DFT results

Q: What does harmonic transition-state theory on optB88-vdW//rev-vdW-DF2 give for the reaction Al(C2H5)3* → Al(C2H5)2* + C2H5* on Al/Co-terminated CoAl(110) precovered with 4.4 Cl per nm² (0.91 nm² cell) (remark: the same calculation in rev-vdW-DF2 missed its lab check on clean surfaces' barriers; the layer rearranges into a higher form than its reference, and a lower one may exist; an adsorbed state may be short-lived; it may split as it lands; the saddle has no imaginary mode on a rigid slab; may be too fast, as any rise to the separated fragments isn't counted)?
A: The log10 of the forward rate constant in s⁻¹ (200 °C) is 10.0, the log10 of the forward rate constant in s⁻¹ (300 °C) is 10.3 and the log10 of the forward rate constant in s⁻¹ (400 °C) is 10.6.

Q: What does harmonic transition-state theory on optB88-vdW//rev-vdW-DF2 give for F elimination from adsorbed RhF6 to adsorbed RhF5 on Si-terminated RhSi(011) (MnP-type, lattice axes b < a < c) carrying 7.6 Cl/nm² (1.58 nm² cell) (remark: the same calculation in rev-vdW-DF2 missed its lab check on clean surfaces' barriers; the layer rearranges into a higher form than its reference, and a lower one may exist; an adsorbed state may be short-lived; it may split as it lands; may be too fast, as any rise to the separated fragments isn't counted)?
A: The log10 of the forward rate constant in s⁻¹ (200 °C) is 10.5, the log10 of the forward rate constant in s⁻¹ (300 °C) is 10.9 and the log10 of the forward rate constant in s⁻¹ (400 °C) is 11.2.

Task: estimate the harmonic transition-state theory on r²SCAN+rVV10//rev-vdW-DF2 result for adsorbed SiH4 reacting with adsorbed I to give adsorbed SiH3 plus adsorbed HI on the Si-terminated (110) surface of Mo3Si precovered with 5.9 I per nm² (1.35 nm² cell) (remark: the same calculation in rev-vdW-DF2 missed its lab check on clean surfaces' barriers).
Answer: log10 of the forward rate constant in s⁻¹ (200 °C, per site at unit coverages) -1.1, log10 of the forward rate constant in s⁻¹ (300 °C, per site at unit coverages) 0.8 and log10 of the forward rate constant in s⁻¹ (400 °C, per site at unit coverages) 2.2

Q: What does harmonic transition-state theory on optB88-vdW//rev-vdW-DF2 give for the reaction Hf(CH3)(NH3)Cp2* → Hf(NH3)Cp2* + CH3* on Hf/N-terminated HfN(100) (remark: the same calculation in rev-vdW-DF2 missed its lab check on barriers; only an estimate, as no saddle converged)?
A: The log10 of the forward rate constant in s⁻¹ (200 °C) is 8.1, the log10 of the forward rate constant in s⁻¹ (300 °C) is 8.9, the log10 of the forward rate constant in s⁻¹ (400 °C) is 9.6 and the log10 of the backward rate constant in s⁻¹ (300 °C, per site at unit coverages) is -1.9.

Task: estimate the harmonic transition-state theory on RPBE//rev-vdW-DF2 result for the reaction Ir(MeCp)(cod)* + O* → Ir(cod)* + cyclo[C(CH3)(O)CHCHCHCH]* on Ir(211) (cod: 1,5-cyclooctadiene) (remark: an adsorbate's ring lies on the surface, and has nearly left its metal; the saddle is only one stage's, and another may be higher; a much lower path may exist; DFT didn't follow the whole path).
Answer: log10 of the forward rate constant in s⁻¹ (200 °C, per site at unit coverages) -17.5, log10 of the forward rate constant in s⁻¹ (300 °C, per site at unit coverages) -12.2 and log10 of the forward rate constant in s⁻¹ (400 °C, per site at unit coverages) -8.5

Task: estimate the harmonic transition-state theory on RPBE//rev-vdW-DF2 result for the dissociation of adsorbed CH3CH2OH into adsorbed CH3CHOH and H on (CH3)3CN-precovered Mo(110) (2.9 (CH3)3CN per nm²) (1.75 nm² cell) (remark: the reactant is unbound in this method, so this means little).
Answer: log10 of the forward rate constant in s⁻¹ (200 °C) 2.2, log10 of the forward rate constant in s⁻¹ (300 °C) 3.9 and log10 of the forward rate constant in s⁻¹ (400 °C) 5.2

Task: estimate the harmonic transition-state theory on RPBE//rev-vdW-DF2 result for the reaction (CH3)2NNH2* → N(CH3)2* + NH2* on Ru(0001) precovered with 1.3 dmbd per nm² (1.59 nm² cell, dmbd: 2,3-dimethylbutadiene) (remark: may be too fast, as any rise to the separated fragments isn't counted).
Answer: log10 of the forward rate constant in s⁻¹ (200 °C) 9.4, log10 of the forward rate constant in s⁻¹ (300 °C) 10.1 and log10 of the forward rate constant in s⁻¹ (400 °C) 10.5

Q: What does harmonic transition-state theory on RPBE//rev-vdW-DF2 give for the CH3C* → CH2C* + H* step on a θ-CuAl2(101) slab with mixed Al/Cu termination?
A: The log10 of the forward rate constant in s⁻¹ (200 °C) is 1.6, the log10 of the forward rate constant in s⁻¹ (300 °C) is 3.5 and the log10 of the forward rate constant in s⁻¹ (400 °C) is 4.9.

Task: estimate the harmonic transition-state theory on r²SCAN+rVV10//rev-vdW-DF2 result for the reaction Si2Cl6* → 2 SiCl3* on Si-terminated NbSi2(10-12) precovered with 5.2 Br per nm² (1.53 nm² cell) (remark: the same calculation in rev-vdW-DF2 missed its lab check on clean surfaces' barriers; the surface itself rearranges; the barrier may be too low, as DFT didn't follow the whole path; may be too fast, as any rise to the separated fragments isn't counted).
Answer: log10 of the forward rate constant in s⁻¹ (200 °C) -4.3, log10 of the forward rate constant in s⁻¹ (300 °C) -1.4 and log10 of the forward rate constant in s⁻¹ (400 °C) 0.7

Task: estimate the harmonic transition-state theory on RPBE//rev-vdW-DF2 result for PH* + * → H* + P* on Al/Ru-terminated RuAl(110), with * a surface site.
Answer: log10 of the forward rate constant in s⁻¹ (200 °C) 9.4, log10 of the forward rate constant in s⁻¹ (300 °C) 10.0, log10 of the forward rate constant in s⁻¹ (400 °C) 10.4 and log10 of the backward rate constant in s⁻¹ (300 °C, per site at unit coverages) 2.6

Task: estimate the harmonic transition-state theory on optB88-vdW//rev-vdW-DF2 result for HfBr2* dissociation to HfBr* + Br* over Si-terminated HfSi(210) (lattice constants b < c < a) (remark: the same calculation in rev-vdW-DF2 missed its lab check on barriers).
Answer: log10 of the forward rate constant in s⁻¹ (200 °C) 1.1, log10 of the forward rate constant in s⁻¹ (300 °C) 3.1, log10 of the forward rate constant in s⁻¹ (400 °C) 4.5 and log10 of the backward rate constant in s⁻¹ (300 °C, per site at unit coverages) 11.6

Task: estimate the harmonic transition-state theory on rev-vdW-DF2 result for the reaction Ni(CH2CHCH2)(Cp)* → Ni(Cp)* + CH2CHCH2* on Si-terminated NiSi2(111) precovered with 5.2 CH2CHCH2 per nm² (1.15 nm² cell) (remark: this method missed its lab check on clean surfaces' barriers; the surface itself rearranges; the layer rearranges into a lower form than its reference; the barrier may be too high, as the path starts above the reactants' lowest state; counts from the reactant's rearranged layer; the top may be too high, as its layer is in a higher form than the reactant's; the search may have missed a lower arrangement of the layer; the path may rise further; a lower path may have been missed; only an estimate, as no saddle converged; may be too fast, as any rise to the separated fragments isn't counted).
Answer: log10 of the forward rate constant in s⁻¹ (200 °C) -28.5, log10 of the forward rate constant in s⁻¹ (300 °C) -21.5 and log10 of the forward rate constant in s⁻¹ (400 °C) -16.7